r²SCAN gives a Ga atom (bonded to 4 O; 3.21 Å from the defect) at interstitial H (charge -1; as H on metal; nearest metals Zn at 1.6 Å, Ga at 1.9 Å, Ga at 3.0 Å, Ga at 3.1 Å and Ga at 3.2 Å) in amorphous InGaZnO_x (In/Ga/Zn molar ratio 1/2/1) (remark: not checked against measurements; a learned potential made the glass; usually not the lowest form at this charge; without the cell's charged background, about 0.2 eV higher per unit of positive charge; with the core hole its sign may differ) a Ga 1s XPS binding energy shift (initial-state approximation) referenced to the mean of all Ga sites in the defect-free film of 0.40 eV and an initial-state chemical shift of the Ga 1s XPS binding energy from the same atom's defect-free value of -0.01 eV.

PBEsol on rescaled r²SCAN geometries predicts that mode I cleavage on (100) in PtCu₃ (Pm-3m, No. 221) (L1₂, split between a mixed Cu+Pt plane and a pure Cu plane 1.84 Å apart) (remark: not checked against measurements) has a relaxed work of separation W_sep in the 1×1 surface cell (both surfaces combined) of 4.02 J/m², an unrelaxed work of separation (both surfaces combined) of 4.05 J/m² and a maximum traction under rigid separation (estimated at the r2SCAN peak-traction opening) of 27.8 GPa.

r²SCAN ΔSCF on r²SCAN+rVV10 geometries predicts that a surface Al atom (bonded to 3 O, and to Co of the adsorbate; 0.4 Å above the adsorbate-free surface's top heavy atom) beside the adsorbed product of the step CCTBA → CO* + C11H10Co2O5* (CCTBA dissociates at its Co-C bond) on Al₂O₃(0001) (α phase, clean surface) (at a coverage of 0.73/nm²) (remark: its lab check passed, but had no case like this; its calibration, in a metal, may not carry over; the product may have lower forms) has an Al 2p3/2 core-level binding energy (CLBE, from the surface's pre-adsorption vacuum level, aligned to one measured peak) of 78.17 eV.

PW6B95-D3(BJ)//ωB97X-D3(BJ) predicts that an intermediate of the gas-phase insertion TiBr4 + GeH2 → Ti(GeH2Br)Br3 (singlet, with both the old and the new bonds, off the path) (remark: not checked against measurements) has a ΔH(298 K) relative to separated reactants of -120.6 kJ mol⁻¹.

ωB97M-V//ωB97X-D3(BJ) predicts that gaseous V(NtBu)I3 (name: (tert-butylimido)triiodovanadium) (remark: not checked against measurements) has an adiabatic ionization energy (AIE) of 8.80 eV.

r²SCAN ΔSCF gives Ni on Ga's site in β-Ga2O3 (C2/m) (charge +1, on the Ga site with 6 O at 1.94 to 2.07 Å, atom: O with 2 Ga at 1.88 to 1.99 Å and 1 Ni at 1.89 Å, 1.9 Å from the defect) (remark: such values missed their lab check; less sure, as charge may have moved towards the hole) a ΔEB(O 1s) relative to the same site in the perfect lattice of 0.41 eV, an O 1s core-level shift with respect to the site-averaged pristine bulk value of 0.19 eV and a screening contribution to the O 1s binding-energy shift with respect to the corresponding site in the pristine crystal of -0.71 eV.

GGA-PBEsol gives the band of the antisymmetric C-H stretch of CH3 bonded to Si (2 modes per cell) at the reacting site after the step SiH3CH3(g) → SiH2CH3* + H* (at the two atoms of one dimer (bare Si and bare Si)) on clean Si₀.₅Ge₀.₅(001)(2×1) (simulation cell of 2.5 nm²) (remark: the product may have lower forms) an intensity-weighted band center in the harmonic approximation of 3044 cm-1.

GGA-PBEsol gives rocksalt Al₀.₇₅Sc₀.₂₅N co-doped with 4.17% Si on the cation sublattice and 4.17% C on the anion sublattice (fully relaxed, single Al₃₄Sc₁₂Si₂C₂N₄₆ SQS) (remark: the same calculation in r2SCAN+rVV10 missed its lab check) an energy difference from the wurtzite phase, E − E_wurtzite of 119.8 meV per formula unit.